{"formula": "amorphous In-Ga oxide (In:Ga = 1:2)", "case": "Ga atom (bonded to 5 O; 3.52 Å from the defect) at interstitial H (charge -1; as H on metal; nearest metals In at 1.8 Å, Ga at 1.9 Å, Ga at 2.6 Å, In at 2.7 Å and Ga at 3.2 Å)", "xc": "r²SCAN", "remark": "not checked against measurements; a learned potential made the glass; usually not the lowest form at this charge; without the cell's charged background, about 0.2 eV higher per unit of positive charge; with the core hole its sign may differ", "Ga 1s binding energy shift without final-state effects, relative to the Ga average in the defect-free film [eV]": -0.20, "Ga 1s binding energy shift in the initial-state approximation, relative to the same atom without the defect [eV]": -0.07}
{"formula": "a-In–Ga–Zn–O with cation ratio In:Ga:Zn = 2:1:3", "case": "H atom (neighbours Zn at 1.66 Å (which has 3 O), Zn at 1.69 Å (4 O); nearest O at 2.54 and 2.79 Å) at interstitial H (charge -1; as H on metal; nearest metals Zn at 1.7 Å, Zn at 1.7 Å, Zn at 2.6 Å, Zn at 2.7 Å and Zn at 3.0 Å)", "xc": "HSE06 on r2SCAN geometries", "remark": "such values missed their lab check, which had only other elements; a learned potential made the glass; usually not the lowest form at this charge; includes a lasting rearrangement of the glass", "nuclear quadrupole coupling constant C_Q of ²H [MHz]": 0.058, "asymmetry parameter η of the electric field gradient tensor": 0.59}
{"formula": "Mg at the fcc Ir Σ7 (321)[-111] symmetric tilt GB", "case": "areal solute density 1/0.83 nm⁻²", "xc": "GGA-PBEsol", "remark": "only its sign in r2SCAN was checked against measurements", "change in Griffith work of interfacial separation per solute atom (Rice-Wang, negative if embrittling), solute at the energetically preferred site on either fracture surface [eV]": -1.72}
{"formula": "bare Rh(111)", "case": "C atom (bonded to H, 2 C and Ru, and to Rh of the surface) of intact adsorbed Ru(EtCp)2, coverage 1.01 per nm²", "xc": "r2SCAN ΔSCF on r2SCAN+rVV10 geometries", "remark": "not checked against measurements; partly dissociated, with a bond stretched by over 18%", "C 1s core-level shift (CLS), vacuum-aligned by adding the adsorbate-free surface's work function, referenced to C bonded to H, 2 C and Ru in an isolated Ru(EtCp)2 molecule (heavy-neighbour distances 1.43, 1.43 and 2.18 Å) [eV]": -0.59, "initial-state part of the C 1s shift (relative to C bonded to H, 2 C and Ru in gaseous Ru(EtCp)2, 1.43, 1.43 and 2.18 Å from its heavy neighbours, after adding the adsorbate-free surface's work function) [eV]": 2.04}
{"formula": "fragmentation of surface-bound Mo(NH2)(CO)4 into surface-bound Mo(CO)4 and NH2 on the (001) face of beta-Mo2N terminated by molybdenum and nitrogen", "xc": "harmonic transition-state theory on rev-vdW-DF2", "remark": "this method missed its lab check on barriers; a bond is so stretched that an adsorbate may be little more than its pieces; a ligand is bound by another atom than usual", "log10 of the reverse rate constant in s⁻¹ at 300 °C, per site at unit coverages": 9.6}
{"formula": "4H-SiC", "case": "complex formed by a C interstitial and Sc substituting for Si, 4H polytype, charge 0, spin 1/2, on the quasi-cubic site of Si, about Cs symmetry, nucleus: Sc with 6 C at 2.09 to 2.61 Å, part of the defect, 2.34 Å from the atom with the most spin", "xc": "HSE", "N↑ − N↓ in the atom's Voronoi cell [electrons]": 0.141, "atomic p spin population ρp (PAW sphere) [electrons]": 0.005, "Nd↑ − Nd↓ in the atom's PAW sphere [electrons]": 0.141}
{"formula": "Si(111) with a single hydrogen atom chemisorbed on each first-layer silicon atom", "case": "etch step (*Si)3Si• + C2F6(g) → (*Si)3SiF + CF3(CF2)(g) (the dangling bond taking F from C2F6), simulation cell of 1.15 nm²", "xc": "HSE06-D3(BJ)//r2SCAN+rVV10", "remark": "its k-points omit Γ, so the gap may be too wide", "theoretical electronic gap of the starting thin slab model, counting surface states [eV]": 1.49, "HOMO level of the slab before the etch step (E_vac = 0) [eV]": -5.30, "lowest unoccupied level of the slab relative to the vacuum level before reaction [eV]": -3.80, "theoretical thin-slab band gap including surface states at the transition state [eV]": 1.08, "theoretical Eg (thin slab with surface states, after the step, any gaseous product desorbed) [eV]": 1.84, "slab HOMO energy vs. vacuum after reaction, with any gas-phase product removed [eV]": -5.50}
{"formula": "amorphous HfO2 between TiN(111) electrodes with 5.2 more O per nm²", "case": "O atom (bonded to 3 Hf at 2.03 to 2.11 Å; 3.6 Å into the amorphous HfO2 from the electrode's outer plane) in a stack", "xc": "LAK ΔSCF on r2SCAN geometries", "remark": "atoms' shifts narrowly missed their lab check; one small model of the interface; the stack has a lower, rebuilt form; the oxide's binding energies are probably too high", "Fermi-level-referenced O 1s binding energy (calibrated with one measured line) [eV]": 531.74}
{"formula": "wurtzite AlN with Y on 8.33% of the cation sites", "case": "(0001) film at -1% biaxial strain, one quasi-random Al44Y4N48 cell, uniform polarization reversal through the layered hexagonal structure", "xc": "r2SCAN+rVV10", "volume per cation at the transition state [Å^3]": 19.51, "c/a at the transition state": 1.463, "theoretical bandgap (at the transition state) [eV]": 3.1}
{"formula": "gaseous SeMe(NHMe)", "case": "name: methyl(methylamido)selenium", "xc": "binary-encounter-Bethe (BEB) theory on G0W0 levels//ωB97X-D3(BJ)", "remark": "not checked against measurements", "electron energy at the ionization cross section maximum [eV]": 68}
{"formula": "Co(CH2CHCH2)(CO)3 adsorbed on Co/Si-terminated CoSi(100) precovered with 5.1 CH3 per nm²", "case": "1.56 nm² cell", "xc": "r2SCAN+rVV10//rev-vdW-DF2", "remark": "the same calculation in rev-vdW-DF2 missed its lab check on clean surfaces; the slab's lower magnetic state isn't used", "adsorption energy E_ads (negative = bound) [eV]": -1.31}
{"formula": "a shorted capacitor of wurtzite Al0.67Sc0.33N (0001) between Ti-ended TiN(111) electrodes", "case": "8 cation planes thick, ordered alloy with zigzag chains of the rarer cation, rock-salt TiN strained to fit the film, abrupt single-domain model, with 1 N removed and 1 O added for each outermost cation at its top interface, polarized toward the top interface", "xc": "r2SCAN+rVV10", "remark": "not checked against measurements; the electrode is strained by up to 5.6%; includes any change in the interface's reconstruction", "interface N replacement energy vs. the stoichiometric interface and N2 and O2 at 0 K (uncorrected) [eV per N replaced]": -2.46}
{"formula": "cubic Y2O3", "sg": "Ia-3", "case": "complex formed by interstitial H and Ge substituting for Y, charge +1, spin 1/2, on the Y site with 6 O at a mean 2.28 Å, about C1 symmetry, nucleus: O with 3 Y at 2.23 to 2.25 Å, 2.59 Å from the atom with the most spin", "xc": "r2SCAN on HSE06 geometries", "remark": "this charge is never the stable one; in a test radical the isotropic part was over 25% off the all-electron value", "¹⁷O A_iso [MHz]": -40.5, "¹⁷O anisotropic hfi parameter (A∥ − a)/2 [MHz]": -12.6}
{"formula": "a bilayer of BiTeCl (Te-Bi-Cl from the bottom) in AbC BcA stacking", "case": "sites lettered from the bottom, anions in capitals", "xc": "DFT-LDA", "remark": "not checked against measurements", "theoretical bandgap [eV]": 1.1}
{"formula": "Ru(cyclo[CH2CHCHCHCHCH])* → Ru* + cyclo[CH2CHCHCHCHCH]* on Al/Ru-terminated RuAl(110)", "xc": "harmonic transition-state theory on r2SCAN+rVV10//rev-vdW-DF2", "remark": "the same calculation in rev-vdW-DF2 missed its lab check on barriers; DFT didn't follow the whole path; the slab's lower magnetic state isn't used; further bonds break past the saddle", "log10 of the reverse rate constant in s⁻¹ at 300 °C, per site at unit coverages": 6.2}
{"formula": "individual V atom on the (110) surface of W", "xc": "RPBE", "remark": "the same calculation in r2SCAN+rVV10 missed its lab check on barriers; functionals disagree on its spin", "activation energy for adatom hopping along the easiest direction [eV]": 0.566}
{"formula": "amorphous HfO2 surface with 6.7 OH groups per nm²", "case": "band of the Hf-O stretch of OH bonded to Hf and Mo (mixed with the skeletal bend at Mo bonded to Cl and four O; Hf-O stretch of O bonded to Hf and Mo; one mode per cell) at the reacting site after the step O-H* + MoO2Cl2 → O-MoO2Cl* + HCl, in-plane cell area of 1.2 nm²", "xc": "rev-vdW-DF2", "remark": "not checked against measurements; one small patch, and a learned potential made the glass; the product may have lower forms; less sure, as it couples to atoms that were held", "integrated IR absorption intensity per cell, polarised along the surface normal [km/mol]": 2.1}
{"formula": "interstitial O in the near-interface region of the Al2O3/GaN(0001) system", "case": "2.2 Å into the GaN from interface 1, the Ga face, (0001), of GaN against Al2O3, bonded to 4 Ga at charge +2, bonded to 3 Ga at charge -2", "xc": "r²SCAN", "remark": "one site in one model; one charge is only metastable; the same calculation in HSE06 missed its lab check", "ε(0/-1) − E_VBM, GaN [eV]": 2.58}
{"formula": "the gas-phase oxidative addition RhH(CO)3 + HBr → RhH2Br(CO)3", "xc": "transition-state theory with Eckart tunneling on ωB97M-V//ωB97X-D3(BJ)", "remark": "this method missed its lab check on rates; may be far slower at low pressure", "log10 of the ratio of reaction rate to collision rate at 100 °C in the high-pressure limit": -6.3, "log10 of the ratio of reaction rate to collision rate at 200 °C in the high-pressure limit": -5.8, "log10 of the ratio of reaction rate to collision rate at 300 °C in the high-pressure limit": -5.5, "log10 of the ratio of reaction rate to collision rate at 400 °C in the high-pressure limit": -5.3}
{"formula": "Mo substituting for Al at the Σ3 (112)[1-10] symmetric tilt grain boundary in L12 Al3Sc", "case": "1.22 solute atoms per nm²", "xc": "LAK + Landauer transport", "remark": "the same calculation in r2SCAN missed its lab check on pure metals' clean boundaries; may not be converged", "additional specific resistance due to the solute [fΩ m²]": 0.050, "AR [fΩ m²]": 1.83, "mean probability of electron backscattering at the interface [%]": 50.6, "conductance per area from the Landauer formula [×10¹⁵ S/m²]": 0.2768}
{"formula": "polar o-ZrO2 co-doped on the cation sublattice with Sr (6.25%) and Ta (12.5%)", "case": "σ = 0, single SQS configuration, Zr26Ta4Sr2O64", "xc": "r2SCAN+rVV10", "Z*(Ta), mean [e]": 6.29, "Z*(Zr), mean [e]": 5.40, "Z*(Sr), mean [e]": 2.64, "Z*(O), mean [e]": -2.67}
{"formula": "wurtzite GaN", "sg": "P63mc", "case": "Sn on Ga's site next to a vacancy of N, charge +1, spin 1/2, about C1 symmetry, nucleus: Ga with 3 N at 1.92 to 1.94 Å, 3.4 Å from the atom with the most spin", "xc": "PBEsol on HSE06 geometries", "⁶⁹Ga quadrupole coupling constant [MHz]": 49.4, "N↑ − N↓ in the atom's Voronoi cell [electrons]": 0.112}
{"formula": "diamond (C)", "case": "complex formed by a S substitutional and a Be substitutional, charge state -1, total spin 1/2, point group approx. Cs", "xc": "PBEsol on HSE06 geometries", "N↑ − N↓ summed over all Be atoms [electrons]": 0.01, "N↑ − N↓ summed over all C atoms [electrons]": 0.78, "N↑ − N↓ summed over all S atoms [electrons]": 0.21}
{"formula": "additional cobalt atom in the amorphous AlN matrix", "case": "q = +3, EF = Eg/2 above the VBM, average of the lowest-energy sites of all cells", "xc": "PBEsol on r2SCAN geometries", "remark": "not checked against measurements; a learned potential made the glass; an electronic state is unsure; charge or spin leaves the guest in some cells", "heat of solution relative to bulk Co [eV]": 4.00, "solution energy (atomic Co reference) [eV]": -1.82}
{"formula": "Ga-Zn-O in the amorphous phase (Ga:Zn at. ratio 2:1)", "case": "O atom (bonded to 2 Ga and 1 Zn at 1.85 to 1.88 Å) (the lower in coupling of 2 such), pristine, quenched model 8", "xc": "HSE06 on r2SCAN geometries", "remark": "such values missed their lab check; a learned potential made the glass", "¹⁷O quadrupolar coupling constant C_Q [MHz]": 4.68}
{"formula": "A-La2O3", "case": "complex formed by a missing O atom and Al substituting for La, charge 0, at a 4-fold site of O, C1 but nearly Cs symmetry, local vibrational mode: the highest of 2, mainly a stretch of O-Al", "xc": "RPBE at r2SCAN's lattice", "remark": "its lab check passed, but had no case like this; may lie within the host's longitudinal optical band", "harmonic frequency [cm-1]": 554}
{"formula": "S-substituted polar orthorhombic ZrO2 (Pca2_1) with S on 6.25% of the anion sites", "case": "unstressed, Zr32O60S4 simulation cell, uniform polarization switching through a tetragonal intermediate structure", "xc": "r²SCAN", "remark": "the same calculation in r2SCAN+rVV10 missed its lab check; the tetragonal structure is distorted; real films switch at far lower fields", "forward intrinsic coercive field (maximum-slope estimate from the switching path) [MV/cm]": 18.6, "theoretical intrinsic coercivity from the steepest slope of the polarization-reversal path, backward [MV/cm]": 17.7}
{"formula": "HfB2", "sg": "P6/mmm", "case": "Ni substituting for Hf", "xc": "RPBE on r2SCAN geometries", "remark": "not checked against measurements; may not be converged with the cell's size", "solution energy of Ni relative to bulk Ni and bulk Hf [eV]": 4.05}
{"formula": "a Ga vacancy near the interface of HfO2 on GaN(0001)", "case": "6.1 Å into the GaN from interface 1, the Ga face, (0001), of GaN against HfO2, at a site bonded to 4 N", "xc": "HSE", "remark": "one site in one model; the defect moves or rebonds away from this site; this method missed its lab check", "effective U for charge state +3 [eV]": 0.82}
{"formula": "SiO2(101) (α-cristobalite, 4.9 single silanols/nm²)", "case": "band of the O-H stretch of hydrogen-bonded OH bonded to Si (2 modes per cell) at the reacting site before the step Hf-O-H* + GaMe3 → Hf-O-GaMe2* + CH4 (earlier: HfCl4 binds at O-H and loses Cl as HCl, then H2O replaces the grafted group's Cl with OH, releasing HCl (three times)), in-plane cell area of 1.6 nm²", "xc": "r2SCAN+rVV10", "remark": "such values missed their lab check in r2SCAN+rVV10", "intensity-weighted harmonic frequency ΣI_iω_i/ΣI_i [cm-1]": 3338, "harmonic band position after H → D exchange [cm-1]": 2438}
{"formula": "HfZrO4", "sg": "Pc", "case": "complex formed by W substituting for Hf and La substituting for Zr, polar orthorhombic phase, Hf and Zr in alternate (001) planes, charge 0, spin 1/2, about C1 symmetry, nucleus: O with 1 W at 1.98 Å, 2 Zr at 2.15 to 2.27 Å and 1 Hf at 2.38 Å, 1.98 Å from the atom with the most spin", "xc": "r2SCAN on HSE06 geometries", "remark": "in a test radical the isotropic part was over 25% off the all-electron value", "¹⁷O A_iso [MHz]": -1.61, "¹⁷O anisotropic hfi parameter (A∥ − a)/2 [MHz]": -4.41}
{"formula": "CuAl2", "sg": "I4/mcm", "case": "Mn substituting for Cu, structure: θ phase, supercell size: 96 sites", "xc": "r²SCAN", "remark": "the functionals find different magnetic states", "atomic magnetic moment of manganese [μB]": 2.79}